Calculated properties

At the PBE level, rhombohedral InGaPSb [#160] shows an E_form of -0.08 eV per atom.
According to LDA, the neutral In vacancy (VIn) in tetragonal InGa2P3 [#119] (pure-element reservoirs, 30-atom supercell) (remark: doubtful: it includes the strain energy of another functional's geometry) has a formation energy E_f of 3.89 eV.
At the r2SCAN level, Sn substituting for Sb in K2Sb2Al2O7 [P-3m1] (1 in 4) shows a unit cell dimension a of 5.684 Å, a lattice parameter c of 8.050 Å, a mean dopant–neighbour distance over the 3 closest atoms of 1.956 Å and a relative change in mean atomic volume of 1.095 %.
According to PBE, the cubic Au3Cu(111) surface [#221] (6.9 Å thin film) (remark: doubtful: it includes the strain energy of another functional's geometry) has a surface energy σ of 0.79 J m-2.
According to PBE, the orthorhombic Fe2Co(001) surface [#69] (12.1 Å thin film) has a magnetic moment per atom of 2.34 Bohr magnetons per atom.
According to r2SCAN, rhombohedral scandium(III) fluoride [#167] has a highest phonon frequency at q = 0 for the cell used in the calculation of 642.8 cm⁻¹.
According to PBEsol, cubic SiC7 [#215] has a bulk elastic modulus of 350 GPa.
According to PBEsol, Cd on the Ga site (CdGa) in trigonal GaAl2P3 [#156] (1/4 substitution) has a calculated width of the largest electronic gap close to EF of 1.144 eV and a calculated E_gap (HOMO-LUMO) of 0.000 eV.
According to LDA, Fe substituting for Mo in 3R-MoTe2 [R3m] (8.33% Fe) has a net spin magnetisation per cell of 1.948 μB and a largest on-site spin moment of 1.368 μB.
According to SevenNet-0 (machine-learned potential), trigonal ZnHg3S2Te2 [#156] has an E_form of -0.24 eV per atom.
According to PBEsol, the cubic RuAg2(111) surface [#225] (10.8 Å thin film) (remark: doubtful: it includes the strain energy of another functional's geometry) has a surface energy σ of 0.97 J m-2.
When VO2 (P21/c) is measured, the work function is 4.81 eV. At the PBE level, the rutile vanadium(IV) oxide(100) surface (11.3 Å thin film) shows a work function Φ of 5.59 eV.
At the LDA (VWN) level, the monoclinic MnCu5(001) surface [#10] (19.0 Å thin film) (remark: doubtful: it includes the strain energy of another functional's geometry) shows a surface energy σ of 1.75 J m-2.
According to PBEsol, the D022-TiGa3(100) surface [#139] (3.8 Å thin film) (remark: doubtful: it includes the strain energy of another functional's geometry) has a surface energy σ of 1.61 J m-2.
At the PBE level, Al on the Co site (AlCo) in tetragonal Co4HfZrSi4 [#123] (with 25% aluminum) shows a near-Fermi-level density of states (DOS, window half-width ≈ 0.4 eV) of 0.408 states/eV per atom.
According to PBEsol, the orthorhombic ZrSnS4(110) surface [#74] (7.6 Å thin film) (remark: doubtful: it includes the strain energy of another functional's geometry) has a surface energy σ of 0.49 J m-2.
At the HSE06 level, a neutral N vacancy (site 2 of 4) in Si2GeN4 [P21/m] (28-atom cell) (remark: doubtful) shows a net spin magnetisation per cell of 0.004 μB and a largest on-site spin moment of 0.001 μB.
According to PBE, the orthorhombic Be3ZnO4(010) surface [#38] (17.0 Å thin film) has a calculated minimum vertical band gap of 2.647 eV.
At the LDA level, Ge on the Si site (GeSi) in epsilon-cobalt monosilicide (1/16 substitution) (remark: doubtful: it includes the strain energy of another functional's geometry) shows a substitution energy of 1.03 eV.
According to PBE, a neutral Nb antisite on the In site (NbIn) in niobium indium carbide MAX phase (32-site supercell) has a near-Fermi-level density of states (DOS, window half-width ≈ 0.4 eV) of 0.449 states/eV per atom.
According to PBEsol, a (100) slab of orthorhombic aluminum trihydride (AlH3) [#58] (8.1 Å thin film) has a surface energy σ of 0.73 J m-2.
At the PBE level, monoclinic CdHgGa2Al2Te8 [#5] shows a directionally averaged hole effective mass (harmonic mean) of 0.239 m_0.
At the PBEsol level, rhombohedral ordered In0.5Al0.5N [#166] shows a unit cell dimension a of 3.075 Å and a lattice parameter c of 15.27 Å.
According to PBE+D3(BJ), Sb on the Te site (SbTe) (site 1 of 8) in monoclinic ordered W0.25Mo0.75Te2 [#6] (with 6.25% antimony) has a near-Fermi-level density of states (DOS, window half-width ≈ 0.4 eV) of 0.339 states/eV per atom.
At the HSE06 level, the tetragonal YSc2InN4(100) surface [#119] (11.6 Å thin film) shows an electron affinity χ of 2.28 eV.
At the PBEsol level, a (001) slab of monoclinic scandium orthoaluminate (ScAlO3) [#12] (11.5 Å thin film) shows an electron affinity χ of 3.19 eV.
At the SevenNet-0 (machine-learned potential) level, the neutral O interstitial (O_i) in cubic tantalum monoboride (TaB) [#225] (supercell of 32 atoms, under tantalum-rich conditions) shows a formation energy E_f of -0.90 eV.
At the LDA level, a film with its surfaces parallel to the (100) planes of nickel monosilicide (NiSi) (film thickness ~10 Å) shows a near-Fermi-level density of states (DOS, window half-width ≈ 0.2 eV) of 0.422 states/eV per atom.
At the PBE level, the NiAs-type nickel bismuthide(10-10) surface (7.2 Å thin film) shows a work function Φ of 4.24 eV.
At the vdW-DF-cx level, an atomically thin sheet of monoclinic Hf2TiSnS8 [#8] (N = 2 layers) (remark: doubtful) shows an E_vac − E_VBM of 6.40 eV.
According to PBE+D3, a sheet of Mg2ZnCl6 [C2/m] (1 layer) (remark: doubtful: it includes the strain energy of another functional's geometry) has an E_form of -1.65 eV per atom.
At the MS2 level, an atomically thin sheet of rhombohedral ordered CrCl1.5Br1.5 [#146] (1 monolayer) shows a magnetic moment per atom of 0.75 Bohr magnetons per atom.